With r2SCAN+rVV10, we obtain for RbPu₂SbS₈ (Cm, monoclinic) a m_e* at 2° from a of 4.1 m₀ and an electron effective mass at 2° from the normal to the ab plane of 30 m₀.
Calculations on U₃O₈(OH)₂ (P1̄, triclinic) with DFT (r2SCAN) yield a m_e* at 7° from [11̄1] of 11 m₀ and a m_e* at 12° from [11̄1̄] of 34 m₀.
Calculations on AgCuCdCl4 (Imma) with DFT (r2SCAN) yield an effective mass of electrons along the crystallographic b axis of 0.31 m₀, a conduction-band effective mass along a of 0.35 m₀ and an electron effective mass along c of 0.36 m₀.
With DFT (r2SCAN), we obtain for scandium vanadate (ScVO₄) (Cmcm, orthorhombic) a conduction-band effective mass along a of 0.80 m₀, an effective mass of electrons along the crystallographic b axis of 1.3 m₀ and an electron effective mass along c of 2.4 m₀.
With DFT (r2SCAN), we obtain for Cs₃KAu₄ (Pmmm, orthorhombic) an electron effective mass along c of 0.24 m₀, an effective mass of electrons along the crystallographic b axis of 0.27 m₀ and a conduction-band effective mass along a of 0.53 m₀.
With r2SCAN+U, we obtain for NiPdO3 (R-3) a m_e* (∥ ab) of 3.0 m₀ and an electron effective mass along c of 1.9 m₀.
Calculations on scandium dihydrogen phosphate (Sc(H₂PO₄)₃) (R3c, rhombohedral) with DFT (r2SCAN) yield a m_e* (∥ ab) of 7.5 m₀ and an electron effective mass along c of 5.3 m₀.
Calculations on SnTaNbO₆ (Cm, monoclinic) with DFT (r2SCAN) yield an effective mass of electrons along the crystallographic b axis of 0.62 m₀, an electron effective mass at 12° from the normal to the bc plane of 1.4 m₀ and an effective electron mass at 12° to the c direction of 6.8 m₀.
With r2SCAN+rVV10, we obtain for indium antimonide (InSb) (P4₂/mnm, tetragonal) a m_e* (∥ ab) of 0.022 m₀ and an electron effective mass along c of 0.023 m₀. In experiments on InSb (F-43m), the electron mass is 0.0145 m_e. In experiments on InSb (phase not stated), the electron mass is 0.01359 m_e (4.6e+13 carriers per cm³, 4.2 K, zone centre).
With r2SCAN+U, we obtain for Li₂Tl₃MoF₉ (P3̄m1, trigonal) a m_e* (∥ ab) of 25 m₀ and an electron effective mass along c of 17 m₀.
With r2SCAN+U, we obtain for Ba₆ZnCo₅Si₆O₂₄ (P1, triclinic) an electron effective mass at 2° from the normal to the bc plane of 0.56 m₀, an electron effective mass at 15° from the normal to the ab plane of 0.59 m₀ and an effective electron mass along a direction 15° from [010] of 0.61 m₀.
With r2SCAN+rVV10, we obtain for C₁₅H₂₁BrO (P2₁, monoclinic) an effective mass of electrons along the crystallographic b axis of 4.0 m₀, a m_e* at 2° from [101] of 5.9 m₀ and a [101̄]-direction electron mass of 31 m₀.
With r2SCAN+U, we obtain for Tl₂NiCo₃F₁₂ (C2/m, monoclinic) an effective mass of electrons along the crystallographic b axis of 3.5 m₀.
Calculations on Y3(SeO3)4F (P63) with DFT (r2SCAN) yield a m_e* (∥ ab) of 10 m₀ and an electron effective mass along c of 8.0 m₀.
With r2SCAN+rVV10, we obtain for Cs2OsO4 (Cmcm) a conduction-band effective mass along a of 5.7 m₀, an electron effective mass along c of 16 m₀ and an effective mass of electrons along the crystallographic b axis of 38 m₀.
With r2SCAN+rVV10, we obtain for K₂ThS₃ (C2/m, monoclinic) a m_e* at 11° from [101] of 0.80 m₀, an effective mass of electrons along the crystallographic b axis of 0.89 m₀ and a m_e* at 9° from [101̄] of 1.3 m₀.
With r2SCAN+U, we obtain for Sr₈MgMn₆O₂₀ (P1, triclinic) a conduction-band effective mass along a of 2.2 m₀.
Calculations on KNb₁₃O₃₃ (C2/m, monoclinic) with DFT (r2SCAN) yield an effective mass of electrons along the crystallographic b axis of 0.45 m₀ and an electron effective mass along c of 0.93 m₀.
With DFT (r2SCAN), we obtain for TmYO₂(OH)₂ (Pm, monoclinic) an effective mass of electrons along the crystallographic b axis of 0.42 m₀, an electron effective mass at 8° from the normal to the bc plane of 0.52 m₀ and an effective electron mass at 8° to the c direction of 0.58 m₀.
Calculations on Cs₃Ca₂HgF₉ (P3̄m1, trigonal) with DFT (r2SCAN) yield a m_e* (∥ ab) of 1.4 m₀ and an electron effective mass along c of 1.5 m₀.
Calculations on In₂UBr₂Cl₄ (C2/m, monoclinic) with r2SCAN+U yield an effective mass of electrons along the crystallographic b axis of 17 m₀ and an electron effective mass at 23° from the normal to the ab plane of 31 m₀.
Calculations on Ba₂VO₃(PO₄) (Cm, monoclinic) with DFT (r2SCAN) yield an electron effective mass at 2° from the normal to the ab plane of 3.3 m₀, an effective mass of electrons along the crystallographic b axis of 11 m₀ and a m_e* at 2° from a of 19 m₀.
With DFT (r2SCAN), we obtain for PZT 80/20 (Pb₅Zr₄TiO₁₅) (P1, triclinic) a m_e* at 5° from [11̄0] of 1.1 m₀ and a m_e* at 4° from [110] of 3.8 m₀.
Calculations on C₁₂H₂₁BrO₃ (P1̄, triclinic) with r2SCAN+rVV10 yield a m_e* at 17° from [11̄0] of 1.5 m₀ and a m_e* at 8° from [110] of 9.5 m₀.